Compound & Case & Functional & Remark & Result \\
\hline
NH2/NH-terminated β-Si3N4(0001) (6.0 NH2/nm², 6.0 NH/nm²) & etch step (*N)2(*NH)SiCl + HF(g) → (*N)2SiClF···*NH2 (HF adding across the Si-N back bond (to *NH)), supercell cross-section 1.50 nm² & transition-state theory on rev-vdW-DF2//r²SCAN+rVV10 & r2SCAN+rVV10 missed its lab check on barriers; a higher saddle may lie on the way & log10 of the forward rate constant (s⁻¹) at 25 °C, starting from the adsorbed reactant -14.1; log10 of the forward rate constant (s⁻¹) at 250 °C, starting from the adsorbed reactant -2.7 \\
otherwise clean AlSb(110) & reaction Cl* + H* → HCl(g) (recombinative desorption) at two bonded surface atoms (Al-Cl and Sb-H), 1.61 nm² cell & transition-state theory on r²SCAN+rVV10 & this method missed its lab check on barriers; the products lie above the transition state & log10 of the rate constant in s⁻¹ at 400 °C 2.7; log10 of the rate constant in s⁻¹ at 550 °C 4.6; log10 of the rate constant in s⁻¹ at 700 °C 6.0 \\
OH-covered a-SiO2 with 4.1 OH nm⁻² & reaction O-H* + O-Mn(EtCp)* → (O)2Mn* + EtCpH (later ligand exchange; following O-H* + Mn(EtCp)2 → O-Mn(EtCp)* + EtCpH; the grafted Mn is bonded to one O and one OH of the surface), periodic surface cell, 1.45 nm² & transition-state theory on r²SCAN+rVV10 & this method missed its lab check on barriers; one patch of a glass that a learned potential made; the products lie above the transition state; the reference surface isn't in its lowest form & log10 k_IS→TS (k in s⁻¹, IS = start of the path) at 100 °C 8.9; log10 k_IS→TS (k in s⁻¹, IS = start of the path) at 200 °C 9.6; log10 k_IS→TS (k in s⁻¹, IS = start of the path) at 300 °C 10.0; log10 k_IS→TS (k in s⁻¹, IS = start of the path) at 400 °C 10.3 \\
GaF3(01-12) with one added GaF3 unit & ligand transfer F* + Hacac → acac* + HF, which hands acac to the added Ga atom (originally bonded to 6 F), 2.01 nm² cell & transition-state theory on r²SCAN+rVV10 & this method missed its lab check on barriers; a bond has opened before the start, over an unknown barrier; a higher saddle may lie on the way; the barrier may be largely the molecule's release from another site; the products lie above the transition state & base-10 logarithm of the forward rate constant in s⁻¹ at 150 °C, with the adsorbed state as the initial state -4.2; base-10 logarithm of the forward rate constant in s⁻¹ at 250 °C, with the adsorbed state as the initial state -1.0; base-10 logarithm of the forward rate constant in s⁻¹ at 350 °C, with the adsorbed state as the initial state 1.3 \\
a-Si2N2O slab carrying 1.7 NH2, 3.4 OH and 3.4 NH per nm² of surface & etch step (*NH)(*O)SiF2 + HF(g) → (*O)SiF3···*NH2 (HF adding across the Si-N back bond; once the site has reacted with 1 HF), on the Si atom with Si–F (1.58, 1.60 Å), Si–O (1.62 Å) and Si–N (1.68 Å) bonds in the starting structure, 1.18 nm² per cell & transition-state theory on rev-vdW-DF2//r²SCAN+rVV10 & r2SCAN+rVV10 missed its lab check on barriers; a higher saddle may lie on the way; its edge-sharing tetrahedra may be unusually reactive; one patch of a glass that a learned potential made; one site of one small amorphous model; the surface is metastable, as it has a lower form & log10 of the forward rate constant (s⁻¹) at 25 °C, starting from the adsorbed reactant -10.1; log10 of the forward rate constant (s⁻¹) at 250 °C, starting from the adsorbed reactant -0.5; log10 of the forward rate constant (s⁻¹) at 600 °C, starting from the adsorbed reactant 4.6 \\
germanium (100)-(2×1) surface, dimer dangling bonds each saturated by one H & reaction Ge-H* + Zr(NMe2)4 → Ge-NMe2* + ZrH(NMe2)3 (ligand's swap with surface hydrogen), periodic surface cell, 1.28 nm² & transition-state theory on r²SCAN+rVV10 & not checked against measurements; the products lie above the transition state & base-10 logarithm of the rate constant (s⁻¹) at 100 °C, with the adsorbed state as the initial state 2.4; base-10 logarithm of the rate constant (s⁻¹) at 200 °C, with the adsorbed state as the initial state 4.3; base-10 logarithm of the rate constant (s⁻¹) at 300 °C, with the adsorbed state as the initial state 5.6; base-10 logarithm of the rate constant (s⁻¹) at 400 °C, with the adsorbed state as the initial state 6.5 \\
Si(110), with one H on each top Si atom & etch step (*Si)(*SiH)Si(OH)2 + H2O(g) + H2O(g) → (*Si)Si(OH)3 + *SiH2 + H2O(g) (H2O breaking the Si-Si chain bond, with a second H2O as the proton's relay; once the site has reacted with 1 H2O), 1.25 nm² cell & transition-state theory on HSE06-D3(BJ)//r²SCAN+rVV10 & r2SCAN+rVV10 missed its lab check on barriers & log10 of the forward rate constant (s⁻¹) at 25 °C, starting from the adsorbed reactant -19.9; log10 of the forward rate constant (s⁻¹) at 250 °C, starting from the adsorbed reactant -6.7; log10 of the forward rate constant (s⁻¹) at 600 °C, starting from the adsorbed reactant 0.4 \\
unpassivated TiN(100) surface & reaction ZrCp(NMe2)3 → Zr(C5H5)(NMe2)2* + NMe2* (dissociative adsorption), periodic surface cell, 1.16 nm² & transition-state theory on rev-vdW-DF2//r²SCAN+rVV10 & r2SCAN+rVV10 missed its lab check on barriers; a structure isn't fully relaxed; crowded by its periodic images; its electronic state is in doubt & base-10 logarithm of the rate constant (s⁻¹) at 100 °C, with the adsorbed state as the initial state 2.1; base-10 logarithm of the rate constant (s⁻¹) at 200 °C, with the adsorbed state as the initial state 4.4; base-10 logarithm of the rate constant (s⁻¹) at 300 °C, with the adsorbed state as the initial state 5.9; base-10 logarithm of the rate constant (s⁻¹) at 400 °C, with the adsorbed state as the initial state 6.9 \\
clean (10-10)-oriented AlN surface & reaction B(C2H5)3(g) → B(C2H5)2* + C2H5* (dissociative adsorption; B(C2H5)2 goes to the N atom and C2H5 to the Al atom) at two top atoms that face each other across a trough (bare Al and bare N), slab area 1.23 nm² per cell & transition-state theory on r²SCAN+rVV10 & this method missed its lab check on barriers & log_10 k(1100 °C) for barrier crossing by the adsorbed reactant (k in s⁻¹) 12.3; log_10 k(1350 °C) for barrier crossing by the adsorbed reactant (k in s⁻¹) 12.4; log_10 k(1600 °C) for barrier crossing by the adsorbed reactant (k in s⁻¹) 12.6 \\
otherwise uncovered (110) surface of InP & reaction H* + H* → H2(g) (recombinative desorption) at two bonded surface atoms (In-H and P-H), periodic surface cell, 1.47 nm² & transition-state theory on r²SCAN+rVV10 & this method missed its lab check on barriers; a higher saddle may lie on the way & log10 of the rate constant in s⁻¹ at 400 °C 1.3; log10 of the rate constant in s⁻¹ at 550 °C 3.5; log10 of the rate constant in s⁻¹ at 700 °C 5.0 \\
otherwise clean Ge(111)-2×2 with adatoms & reaction Br* + H* → HBr(g) (recombinative desorption) at an adatom and the nearest rest atom (Ge-Br and Sn-H), 1.66 nm² cell & transition-state theory on rev-vdW-DF2//r²SCAN+rVV10 & r2SCAN+rVV10 missed its lab check on barriers; the products lie above the transition state & log10 of the rate constant in s⁻¹ at 300 °C 6.8; log10 of the rate constant in s⁻¹ at 400 °C 7.8; log10 of the rate constant in s⁻¹ at 500 °C 8.5 \\
H-covered Ge(001)-2×1 & reaction H* + H* → H2(g) (recombinative desorption) at neighbouring atoms of two dimers in one row (Ge-H and Si-H), 2.56 nm² cell & transition-state theory on HSE06-D3(BJ)//r²SCAN+rVV10 with a ωB97M-V cluster correction & r2SCAN+rVV10 missed its lab check on barriers & log10 of the rate constant in s⁻¹ at 300 °C -8.5; log10 of the rate constant in s⁻¹ at 400 °C -5.2; log10 of the rate constant in s⁻¹ at 500 °C -2.8 \\
bare IrO2(110) & etch step *OH + *OH → *O + H2O(g) (H2O forming from OH and a neighbouring OH; once the site has reacted with 2 HBr), 1.20 nm² cell & transition-state theory on RPBE//r²SCAN+rVV10 & not checked against measurements; the initial surface may have a lower form; the products lie above the transition state & log10 of the rate constant for crossing the barrier (in s⁻¹) at 25 °C -23.2; log10 of the rate constant for crossing the barrier (in s⁻¹) at 250 °C -7.2; log10 of the rate constant for crossing the barrier (in s⁻¹) at 600 °C 1.4 \\
otherwise clean GaN(10-10) slab with a single In atom in the nearest like top site that has no bond to the site & reaction CH3* + H* → CH4(g) (recombinative desorption) at two bonded surface atoms (Ga-CH3 and N-H), periodic surface cell, 1.32 nm² & transition-state theory on RPBE//r²SCAN+rVV10 & r2SCAN+rVV10 missed its lab check on barriers & log10 of the rate constant in s⁻¹ at 700 °C 1.6; log10 of the rate constant in s⁻¹ at 900 °C 3.6; log10 of the rate constant in s⁻¹ at 1100 °C 5.0 \\
a-Al2O3 surface, F surface density 7.2 nm⁻² & ligand transfer F* + AlCl2(CH3) → Cl* + AlFCl(CH3), which hands Cl to a top Al atom (originally bonded to 2 O and 2 F), 1.11 nm^2 surface supercell & transition-state theory on ωB97M-V//r²SCAN+rVV10 & r2SCAN+rVV10 missed its lab check on barriers; a higher saddle may lie on the way; one patch of a glass that a learned potential made; the products lie above the transition state; the surface is metastable, as it has a lower form & base-10 logarithm of the forward rate constant in s⁻¹ at 150 °C, with the adsorbed state as the initial state 5.1; base-10 logarithm of the forward rate constant in s⁻¹ at 250 °C, with the adsorbed state as the initial state 6.5; base-10 logarithm of the forward rate constant in s⁻¹ at 350 °C, with the adsorbed state as the initial state 7.5 \\
OH-covered a-InGaZnO4 with 6.9 OH nm⁻² & reaction O-SiCl3* + H2O → O-SiCl2(OH)* + HCl (co-reactant's ligand exchange; following O-H* + SiCl4 → O-SiCl3* + HCl; the grafted Si is bonded to one O of the surface), periodic surface cell, 1.16 nm² & transition-state theory on HSE06-D3(BJ)//r²SCAN+rVV10 & r2SCAN+rVV10 missed its lab check on barriers; a lower path may exist; one patch of a glass that a learned potential made & base-10 logarithm of the rate constant (s⁻¹) at 300 °C, with the adsorbed state as the initial state 0.2; base-10 logarithm of the rate constant (s⁻¹) at 400 °C, with the adsorbed state as the initial state 2.0 \\
monoclinic HfO2(-111), bare & reaction SiH3(NSi2H6) → SiH3* + NSi2H6* (dissociative adsorption), slab area 1.31 nm² per cell & transition-state theory on HSE06-D3(BJ)//r²SCAN+rVV10 & r2SCAN+rVV10 missed its lab check on barriers; a higher saddle may lie on the way & log_10 k(100 °C) for barrier crossing by the adsorbed reactant (k in s⁻¹) 10.1; log_10 k(200 °C) for barrier crossing by the adsorbed reactant (k in s⁻¹) 10.8; log_10 k(300 °C) for barrier crossing by the adsorbed reactant (k in s⁻¹) 11.3; log_10 k(400 °C) for barrier crossing by the adsorbed reactant (k in s⁻¹) 11.6 \\
bare Pt(111) & reaction Cl* + H* → HCl (ligand's removal by adsorbed hydrogen; following HCl → Cl* + H*), 1.07 nm² cell & transition-state theory on r²SCAN+rVV10 & not checked against measurements; its electronic state is in doubt; the products lie above the transition state & log10 k_IS→TS (k in s⁻¹, IS = start of the path) at 100 °C 1.3; log10 k_IS→TS (k in s⁻¹, IS = start of the path) at 200 °C 3.9; log10 k_IS→TS (k in s⁻¹, IS = start of the path) at 300 °C 5.6; log10 k_IS→TS (k in s⁻¹, IS = start of the path) at 400 °C 6.8 \\
GaAs(110) surface without adsorbates & reaction PH2C(CH3)3(g) → PHC(CH3)3* + H* (dissociative adsorption; PHC(CH3)3 goes to the Ga atom and H to the As atom) at two bonded surface atoms (bare Ga and bare As), periodic surface cell, 1.35 nm² & transition-state theory on r²SCAN+rVV10 & this method missed its lab check on barriers & base-10 logarithm of the rate constant (s⁻¹) at 400 °C, with the adsorbed state as the initial state 2.7; base-10 logarithm of the rate constant (s⁻¹) at 550 °C, with the adsorbed state as the initial state 4.6; base-10 logarithm of the rate constant (s⁻¹) at 700 °C, with the adsorbed state as the initial state 5.9 \\
otherwise uncovered (10-10) surface of InN & reaction C2H5* + H* → C2H6(g) (recombinative desorption) at two bonded surface atoms (In-C2H5 and N-H), periodic surface cell, 1.61 nm² & transition-state theory on rev-vdW-DF2//r²SCAN+rVV10 & r2SCAN+rVV10 missed its lab check on barriers & log10 of the rate constant in s⁻¹ at 400 °C -3.1; log10 of the rate constant in s⁻¹ at 550 °C -0.1; log10 of the rate constant in s⁻¹ at 700 °C 2.0 \\
(110) face of AlAs, otherwise bare & reaction PH2* → PH* + H* (decomposition of an adsorbed fragment; the group's H moves to a surface Al atom that is two bonds from its site, and its P atom bonds to a surface As atom that is three or more bonds from its site) at two bonded surface atoms (Al-PH2 and As-H), slab area 1.36 nm² per cell & transition-state theory on RPBE//r²SCAN+rVV10 & r2SCAN+rVV10 missed its lab check on barriers; a lower path may exist & log₁₀(k/s⁻¹) for barrier crossing at 400 °C -0.2; log₁₀(k/s⁻¹) for barrier crossing at 550 °C 2.0; log₁₀(k/s⁻¹) for barrier crossing at 700 °C 3.6 \\
bare C-type (bixbyite) In2O3(111) & etch step Br2(g) → Br (on 1 O) + Br (on 2 In) (Br2 breaking its Br-Br bond), supercell cross-section 1.78 nm² & transition-state theory on r²SCAN+rVV10 & not checked against measurements; a barrierless path may exist; a lower path may exist & log10 of the forward rate constant (s⁻¹) at 25 °C, starting from the adsorbed reactant 9.9; log10 of the forward rate constant (s⁻¹) at 250 °C, starting from the adsorbed reactant 10.9; log10 of the forward rate constant (s⁻¹) at 600 °C, starting from the adsorbed reactant 11.5 \\
OH-covered a-Ta2O5 with 4.7 OH nm⁻² & reaction O-H* + O-AlEt2* → (O)2AlEt* + C2H6 (later ligand exchange; following O-H* + AlEt3 → O-AlEt2* + C2H6; the grafted Al is bonded to one O and one OH of the surface), periodic surface cell, 1.27 nm² & transition-state theory on ωB97M-V//r²SCAN+rVV10 & r2SCAN+rVV10 missed its lab check on barriers; one patch of a glass that a learned potential made & log10 of the rate constant in s⁻¹ at 100 °C -1.9; log10 of the rate constant in s⁻¹ at 200 °C 1.2; log10 of the rate constant in s⁻¹ at 300 °C 3.2; log10 of the rate constant in s⁻¹ at 400 °C 4.6 \\
otherwise clean InAs(001)-β2(2×4) surface & reaction CH3* + H* → CH4(g) (recombinative desorption) at a threefold atom at the trench's edge and the dimer atom that it bears (In-CH3 and As-H), periodic surface cell, 2.96 nm² & transition-state theory on r²SCAN+rVV10 & this method missed its lab check on barriers; a higher saddle may lie on the way & log10 of the rate constant in s⁻¹ at 400 °C 1.4; log10 of the rate constant in s⁻¹ at 550 °C 3.6; log10 of the rate constant in s⁻¹ at 700 °C 5.0 \\